{"compound": "Mo2CrAl3Ge3", "space_group": "Fdd2, no. 43", "method": "r2SCAN", "shear modulus G [GPa]": 103, "Young's modulus E [GPa]": 251}